Computed values

Compound  Case  Functional  Remark  Incorporation energy (negative if favourable) [eV]
adsorbate-free GaSb(110)  reaction Sn (adatom) + Ga (top layer) → Sn (top layer) + Ga (adatom) (incorporation of an adatom), 1.58 nm² surface cell  rev-vdW-DF2//r2SCAN+rVV10  not checked against measurements  -0.18